First-principles data

Fd-3m NdPt2(110) on P6/mmm Li3N(10-10)
functional: r²SCAN+rVV10
shortest distance across: 2.15 Å
interface dipole: 2.38 eV

InAs0.3125P0.6875/Al0.5Ga0.5Sb, (001) orientation, at the in-plane lattice constant of AlAs0.125Sb0.875
functional: HSE06 + spin-orbit coupling
electron barrier from the first layer into the second: 0.970 eV
hole barrier from the first layer into the second: -0.528 eV
theoretical first layer's gap: 0.739 eV
theoretical second layer's gap: 1.182 eV

substitutional Sn on the Si site at the NiSi(212)/Si(001) interface, 1.69×10¹⁴ per cm²
functional: r2SCAN
remark: the contact is strongly strained; an idealized interface; this method failed its lab check
energy relative to the main interface site (in place of Si, in the interior of Si): 0.52 eV
energy relative to the main interface site (in place of Si, in the seventh atomic layer of Si): 0.50 eV
energy relative to the main interface site (in place of Si, in the third atomic layer of Si): 0.19 eV
energy relative to the main interface site (in place of Si, in the second atomic layer of Si): 0.07 eV
energy relative to the main interface site (in place of Si, in the first atomic layer of Si): 0.00 eV
energy relative to the main interface site (in place of Si, in the interior of NiSi): 0.99 eV

tetragonal ZrSiSe(001) on top of tetragonal ZrH2(101)
functional: r²SCAN+rVV10
work of separation: 0.91 J/m²
shortest distance across: 2.66 Å
contact potential: 1.08 eV

crystalline VN on amorphous Al2O3
functional: r2SCAN
remark: a learned potential made the glass; this method failed its lab check
effective work function: 4.089 eV

YIn on GaSb(110)
functional: r2SCAN
interface energy: -0.46 J/m²

tetragonal CoPt(100) on top of cubic CeO2(110)
functional: r²SCAN+rVV10
shortest distance across: 1.88 Å
interface dipole: 1.17 eV

WIr contact to ZnO(0001)
functional: r²SCAN with HSE06 band edges
remark: this method failed its lab check
electron barrier: -0.47 eV
hole barrier: 2.97 eV

largely disordered Sr3Mo on top of a-ZrO2, with 2 interfacial O atoms per nm²
functional: r2SCAN
remark: a learned potential made the glass
work function of the parted electrode: 2.760 eV
unrelaxed work of separation: 3.630 J/m²

hexagonal InGaO3(0001) on top of rhombohedral ZnSnF6(01-12)
functional: r²SCAN+rVV10
work of separation: 0.89 J/m²
shortest distance across: 1.98 Å
interface dipole: -1.69 eV

Ag(001) coating on La2SiO5(100)
functional: r²SCAN+rVV10
remark: this method failed a lab check: a work of adhesion's change between two substrates
work of separation: 0.75 J/m²
work of adhesion (at most twice the metal's surface energy): 0.75 J/m²
contact angle: 115 degrees

crystalline Ag3W on amorphous HfO2 with 4.5 O/nm² between them
functional: r2SCAN
remark: a learned potential made the glass
work function of the parted electrode: 5.770 eV
unrelaxed work of separation: 3.242 J/m²